Relaxed structures from a DFT study of CH2CHCH(CH2)O adsorbed on Rh(100)

They can include metastable forms and reference structures, such as a clean host or a free molecule. Learned potentials proposed many of the starting structures, and made any amorphous part.

A slab (C4H6ORh80), relaxed in rev-vdW-DF2 with the first 48 atoms held:
91
Lattice="10.7803 0 0 0 10.7803 0 0 0 25" pbc="T T F"
Rh 0 0 6
Rh 2.695 0 6
Rh 5.39 0 6
Rh 8.085 0 6
Rh 0 2.695 6
Rh 2.695 2.695 6
Rh 5.39 2.695 6
Rh 8.085 2.695 6
Rh 0 5.39 6
Rh 2.695 5.39 6
Rh 5.39 5.39 6
Rh 8.085 5.39 6
Rh 0 8.085 6
Rh 2.695 8.085 6
Rh 5.39 8.085 6
Rh 8.085 8.085 6
Rh 1.347 1.347 7.906
Rh 4.043 1.347 7.906
Rh 6.738 1.347 7.906
Rh 9.433 1.347 7.906
Rh 1.347 4.043 7.906
Rh 4.043 4.043 7.906
Rh 6.738 4.043 7.906
Rh 9.433 4.043 7.906
Rh 1.347 6.738 7.906
Rh 4.043 6.738 7.906
Rh 6.738 6.738 7.906
Rh 9.433 6.738 7.906
Rh 1.347 9.433 7.906
Rh 4.043 9.433 7.906
Rh 6.738 9.433 7.906
Rh 9.433 9.433 7.906
Rh 0 0 9.811
Rh 2.695 0 9.811
Rh 5.39 0 9.811
Rh 8.085 0 9.811
Rh 0 2.695 9.811
Rh 2.695 2.695 9.811
Rh 5.39 2.695 9.811
Rh 8.085 2.695 9.811
Rh 0 5.39 9.811
Rh 2.695 5.39 9.811
Rh 5.39 5.39 9.811
Rh 8.085 5.39 9.811
Rh 0 8.085 9.811
Rh 2.695 8.085 9.811
Rh 5.39 8.085 9.811
Rh 8.085 8.085 9.811
Rh 4.043 1.345 11.736
Rh 9.435 1.345 11.723
Rh 1.362 1.363 11.744
Rh 6.728 1.355 11.738
Rh 4.035 4.049 11.747
Rh 6.725 4.034 11.742
Rh 9.436 4.042 11.726
Rh 1.345 6.739 11.728
Rh 6.74 6.737 11.728
Rh 9.431 6.739 11.724
Rh 1.346 9.433 11.725
Rh 4.042 9.422 11.73
Rh 6.741 9.434 11.722
Rh 9.432 9.436 11.72
Rh 1.366 4.042 11.751
Rh 4.034 6.729 11.757
Rh 8.102 2.69 13.546
Rh 8.088 5.396 13.544
Rh 10.763 5.395 13.538
Rh 5.401 8.083 13.549
Rh 8.087 8.089 13.549
Rh 10.769 8.09 13.547
Rh 2.69 10.769 13.542
Rh 5.398 10.76 13.544
Rh 10.779 0 13.554
Rh 2.66 2.682 13.634
Rh 5.446 2.682 13.624
Rh 10.773 2.693 13.551
Rh 5.408 5.38 13.606
Rh 2.687 8.109 13.555
Rh 8.089 10.778 13.553
Rh 2.664 5.423 13.705
O 4.08 2.822 15.173
C 5.325 4.882 15.631
C 2.789 4.768 15.744
C 2.636 6.177 15.76
H 6.243 4.343 15.91
C 4.101 4.05 15.954
H 1.913 4.16 15.998
H 1.662 6.594 16.026
H 3.491 6.824 15.976
H 5.314 5.849 16.162
H 4.154 3.707 17.012

A slab (C4H6ORh80), relaxed in rev-vdW-DF2 with the first 48 atoms held:
91
Lattice="10.7803 0 0 0 10.7803 0 0 0 25" pbc="T T F"
Rh 0 0 6
Rh 2.695 0 6
Rh 5.39 0 6
Rh 8.085 0 6
Rh 0 2.695 6
Rh 2.695 2.695 6
Rh 5.39 2.695 6
Rh 8.085 2.695 6
Rh 0 5.39 6
Rh 2.695 5.39 6
Rh 5.39 5.39 6
Rh 8.085 5.39 6
Rh 0 8.085 6
Rh 2.695 8.085 6
Rh 5.39 8.085 6
Rh 8.085 8.085 6
Rh 1.347 1.347 7.906
Rh 4.043 1.347 7.906
Rh 6.738 1.347 7.906
Rh 9.433 1.347 7.906
Rh 1.347 4.043 7.906
Rh 4.043 4.043 7.906
Rh 6.738 4.043 7.906
Rh 9.433 4.043 7.906
Rh 1.347 6.738 7.906
Rh 4.043 6.738 7.906
Rh 6.738 6.738 7.906
Rh 9.433 6.738 7.906
Rh 1.347 9.433 7.906
Rh 4.043 9.433 7.906
Rh 6.738 9.433 7.906
Rh 9.433 9.433 7.906
Rh 0 0 9.811
Rh 2.695 0 9.811
Rh 5.39 0 9.811
Rh 8.085 0 9.811
Rh 0 2.695 9.811
Rh 2.695 2.695 9.811
Rh 5.39 2.695 9.811
Rh 8.085 2.695 9.811
Rh 0 5.39 9.811
Rh 2.695 5.39 9.811
Rh 5.39 5.39 9.811
Rh 8.085 5.39 9.811
Rh 0 8.085 9.811
Rh 2.695 8.085 9.811
Rh 5.39 8.085 9.811
Rh 8.085 8.085 9.811
Rh 1.35 1.341 11.745
Rh 4.04 1.347 11.74
Rh 6.744 1.349 11.726
Rh 4.034 4.039 11.735
Rh 6.736 4.047 11.722
Rh 9.437 4.044 11.738
Rh 1.352 6.731 11.73
Rh 4.045 6.737 11.726
Rh 6.736 6.74 11.72
Rh 9.432 6.738 11.725
Rh 1.356 9.437 11.738
Rh 4.044 9.437 11.73
Rh 6.738 9.43 11.723
Rh 9.43 9.431 11.729
Rh 9.452 1.362 11.764
Rh 1.341 4.018 11.77
Rh 5.408 2.698 13.54
Rh 8.066 2.707 13.548
Rh 2.701 8.077 13.548
Rh 10.778 8.086 13.546
Rh 5.409 10.773 13.547
Rh 8.08 10.775 13.546
Rh 10.755 2.715 13.637
Rh 2.701 5.401 13.55
Rh 5.395 5.399 13.55
Rh 8.078 5.4 13.551
Rh 10.772 5.413 13.553
Rh 5.392 8.087 13.556
Rh 8.082 8.083 13.551
Rh 2.71 10.747 13.588
Rh 0.003 10.755 13.594
Rh 2.737 2.712 13.675
C 0.24 0.147 15.646
C 2.384 1.524 15.564
O 0.182 2.571 15.569
H 2.945 0.569 15.704
C 3.134 2.72 15.756
H 9.992 0.129 16.042
C 0.924 1.457 16.012
H 4.207 2.655 15.968
H 0.798 10.056 16.027
H 2.625 3.589 16.186
H 0.936 1.534 17.129

A slab (C4H6ORh80), relaxed in rev-vdW-DF2 with the first 48 atoms held:
91
Lattice="10.7803 0 0 0 10.7803 0 0 0 25" pbc="T T F"
Rh 0 0 6
Rh 2.695 0 6
Rh 5.39 0 6
Rh 8.085 0 6
Rh 0 2.695 6
Rh 2.695 2.695 6
Rh 5.39 2.695 6
Rh 8.085 2.695 6
Rh 0 5.39 6
Rh 2.695 5.39 6
Rh 5.39 5.39 6
Rh 8.085 5.39 6
Rh 0 8.085 6
Rh 2.695 8.085 6
Rh 5.39 8.085 6
Rh 8.085 8.085 6
Rh 1.347 1.347 7.906
Rh 4.043 1.347 7.906
Rh 6.738 1.347 7.906
Rh 9.433 1.347 7.906
Rh 1.347 4.043 7.906
Rh 4.043 4.043 7.906
Rh 6.738 4.043 7.906
Rh 9.433 4.043 7.906
Rh 1.347 6.738 7.906
Rh 4.043 6.738 7.906
Rh 6.738 6.738 7.906
Rh 9.433 6.738 7.906
Rh 1.347 9.433 7.906
Rh 4.043 9.433 7.906
Rh 6.738 9.433 7.906
Rh 9.433 9.433 7.906
Rh 0 0 9.811
Rh 2.695 0 9.811
Rh 5.39 0 9.811
Rh 8.085 0 9.811
Rh 0 2.695 9.811
Rh 2.695 2.695 9.811
Rh 5.39 2.695 9.811
Rh 8.085 2.695 9.811
Rh 0 5.39 9.811
Rh 2.695 5.39 9.811
Rh 5.39 5.39 9.811
Rh 8.085 5.39 9.811
Rh 0 8.085 9.811
Rh 2.695 8.085 9.811
Rh 5.39 8.085 9.811
Rh 8.085 8.085 9.811
Rh 1.349 1.348 11.72
Rh 4.046 1.338 11.735
Rh 6.738 1.342 11.73
Rh 9.437 1.348 11.72
Rh 1.346 4.04 11.725
Rh 4.04 4.036 11.729
Rh 6.745 4.048 11.743
Rh 9.422 4.058 11.745
Rh 1.357 6.736 11.728
Rh 6.731 6.74 11.745
Rh 9.436 6.736 11.733
Rh 1.344 9.434 11.722
Rh 4.04 9.44 11.727
Rh 6.742 9.426 11.746
Rh 9.421 9.414 11.742
Rh 4.056 6.748 11.754
Rh 8.107 0.015 13.54
Rh 5.386 2.683 13.545
Rh 8.094 2.684 13.548
Rh 0.017 5.386 13.547
Rh 0.015 8.09 13.545
Rh 2.683 8.09 13.545
Rh 0.004 0.002 13.552
Rh 2.682 0.002 13.552
Rh 5.385 0.017 13.573
Rh 0.002 2.692 13.553
Rh 2.69 2.692 13.553
Rh 2.695 5.384 13.551
Rh 5.39 5.355 13.598
Rh 8.094 5.358 13.634
Rh 8.108 8.118 13.623
Rh 5.351 8.079 13.665
O 7.807 6.756 15.184
C 5.896 5.308 15.625
C 5.897 9.121 15.589
C 5.579 7.744 15.733
H 6.942 9.437 15.676
H 6.531 4.446 15.877
C 6.584 6.627 15.945
H 5.158 9.855 15.935
H 4.929 5.221 16.15
H 4.593 7.498 16.148
H 6.918 6.639 17.009

A slab (C4H6ORh80), relaxed in rev-vdW-DF2 with the first 48 atoms held:
91
Lattice="10.7803 0 0 0 10.7803 0 0 0 25" pbc="T T F"
Rh 0 0 6
Rh 2.695 0 6
Rh 5.39 0 6
Rh 8.085 0 6
Rh 0 2.695 6
Rh 2.695 2.695 6
Rh 5.39 2.695 6
Rh 8.085 2.695 6
Rh 0 5.39 6
Rh 2.695 5.39 6
Rh 5.39 5.39 6
Rh 8.085 5.39 6
Rh 0 8.085 6
Rh 2.695 8.085 6
Rh 5.39 8.085 6
Rh 8.085 8.085 6
Rh 1.347 1.347 7.906
Rh 4.043 1.347 7.906
Rh 6.738 1.347 7.906
Rh 9.433 1.347 7.906
Rh 1.347 4.043 7.906
Rh 4.043 4.043 7.906
Rh 6.738 4.043 7.906
Rh 9.433 4.043 7.906
Rh 1.347 6.738 7.906
Rh 4.043 6.738 7.906
Rh 6.738 6.738 7.906
Rh 9.433 6.738 7.906
Rh 1.347 9.433 7.906
Rh 4.043 9.433 7.906
Rh 6.738 9.433 7.906
Rh 9.433 9.433 7.906
Rh 0 0 9.811
Rh 2.695 0 9.811
Rh 5.39 0 9.811
Rh 8.085 0 9.811
Rh 0 2.695 9.811
Rh 2.695 2.695 9.811
Rh 5.39 2.695 9.811
Rh 8.085 2.695 9.811
Rh 0 5.39 9.811
Rh 2.695 5.39 9.811
Rh 5.39 5.39 9.811
Rh 8.085 5.39 9.811
Rh 0 8.085 9.811
Rh 2.695 8.085 9.811
Rh 5.39 8.085 9.811
Rh 8.085 8.085 9.811
Rh 1.342 1.345 11.723
Rh 4.04 1.345 11.723
Rh 9.43 1.344 11.73
Rh 6.733 1.357 11.748
Rh 1.34 4.039 11.725
Rh 9.418 4.043 11.744
Rh 6.731 4.052 11.741
Rh 1.357 6.729 11.735
Rh 4.054 6.728 11.746
Rh 6.734 6.74 11.744
Rh 9.42 6.728 11.74
Rh 1.344 9.427 11.719
Rh 4.039 9.431 11.722
Rh 6.736 9.438 11.729
Rh 9.434 9.431 11.723
Rh 4.042 4.052 11.751
Rh 2.669 2.654 13.532
Rh 0.003 5.39 13.547
Rh 5.387 8.114 13.547
Rh 8.093 8.106 13.546
Rh 2.692 10.771 13.547
Rh 5.381 0 13.552
Rh 8.085 0.001 13.55
Rh 5.366 2.712 13.607
Rh 8.069 2.692 13.61
Rh 10.774 2.683 13.551
Rh 2.651 5.402 13.578
Rh 8.159 5.39 13.615
Rh 0.001 8.086 13.554
Rh 2.691 8.101 13.553
Rh 0.001 10.774 13.55
Rh 5.304 5.427 13.713
O 6.863 5.285 15.173
H 3.27 4.373 15.55
C 4.335 4.683 15.489
C 7.784 3.044 15.646
C 5.288 3.555 15.567
C 6.683 4.049 15.918
H 8.755 3.4 16.024
H 7.544 2.071 16.104
H 4.958 2.65 16.109
H 4.53 5.55 16.138
H 6.716 4.352 16.991

A slab (C4H6ORh80), relaxed in rev-vdW-DF2 with the first 48 atoms held:
91
Lattice="10.7803 0 0 0 10.7803 0 0 0 25" pbc="T T F"
Rh 0 0 6
Rh 2.695 0 6
Rh 5.39 0 6
Rh 8.085 0 6
Rh 0 2.695 6
Rh 2.695 2.695 6
Rh 5.39 2.695 6
Rh 8.085 2.695 6
Rh 0 5.39 6
Rh 2.695 5.39 6
Rh 5.39 5.39 6
Rh 8.085 5.39 6
Rh 0 8.085 6
Rh 2.695 8.085 6
Rh 5.39 8.085 6
Rh 8.085 8.085 6
Rh 1.347 1.347 7.906
Rh 4.043 1.347 7.906
Rh 6.738 1.347 7.906
Rh 9.433 1.347 7.906
Rh 1.347 4.043 7.906
Rh 4.043 4.043 7.906
Rh 6.738 4.043 7.906
Rh 9.433 4.043 7.906
Rh 1.347 6.738 7.906
Rh 4.043 6.738 7.906
Rh 6.738 6.738 7.906
Rh 9.433 6.738 7.906
Rh 1.347 9.433 7.906
Rh 4.043 9.433 7.906
Rh 6.738 9.433 7.906
Rh 9.433 9.433 7.906
Rh 0 0 9.811
Rh 2.695 0 9.811
Rh 5.39 0 9.811
Rh 8.085 0 9.811
Rh 0 2.695 9.811
Rh 2.695 2.695 9.811
Rh 5.39 2.695 9.811
Rh 8.085 2.695 9.811
Rh 0 5.39 9.811
Rh 2.695 5.39 9.811
Rh 5.39 5.39 9.811
Rh 8.085 5.39 9.811
Rh 0 8.085 9.811
Rh 2.695 8.085 9.811
Rh 5.39 8.085 9.811
Rh 8.085 8.085 9.811
Rh 1.347 1.345 11.723
Rh 9.436 1.346 11.729
Rh 4.042 1.352 11.73
Rh 6.729 1.352 11.738
Rh 1.342 4.044 11.726
Rh 4.045 4.042 11.739
Rh 6.735 4.036 11.745
Rh 1.349 6.742 11.722
Rh 4.051 6.734 11.735
Rh 9.428 6.739 11.738
Rh 1.349 9.435 11.72
Rh 4.04 9.433 11.726
Rh 6.733 9.426 11.73
Rh 9.433 9.433 11.725
Rh 9.413 4.057 11.764
Rh 6.744 6.713 11.77
Rh 8.087 0 13.546
Rh 0.005 2.689 13.547
Rh 2.677 2.688 13.547
Rh 0.019 5.402 13.548
Rh 2.678 5.393 13.54
Rh 5.384 10.772 13.548
Rh 2.693 0.002 13.556
Rh 5.375 2.662 13.588
Rh 8.082 2.67 13.594
Rh 8.111 5.409 13.637
Rh 0.008 8.095 13.551
Rh 2.69 8.094 13.55
Rh 5.384 8.097 13.55
Rh 8.093 8.108 13.553
Rh 0.003 10.778 13.551
Rh 5.349 5.407 13.676
C 7.842 2.841 15.646
C 5.702 4.225 15.567
O 7.907 5.265 15.569
H 5.138 3.273 15.709
C 4.958 5.424 15.758
H 7.281 1.971 16.026
H 8.87 2.817 16.043
C 7.163 4.153 16.013
H 3.885 5.366 15.972
H 5.473 6.292 16.185
H 7.152 4.231 17.13
